First-principles data

- Cu2MnRb2Te4, thin film exposing the (110) face, ~8 Å thick, indexed on the ordered crystal's axes, outermost Te replaced by Se: PBEsol+DMFT long-time d-shell moment in the paramagnet (maximum over sites) 3.759 μ_B, instantaneous d-shell moment (maximum over sites) 3.937 μ_B
- AsBa4Hg2P3 (Cm): r2SCAN orientationally averaged effective hole mass (harmonic average) 0.312 m₀, mixing energy relative to Ba2HgAs2 and Ba2HgP2 in the Cmc21 structure -1.129 meV atom⁻¹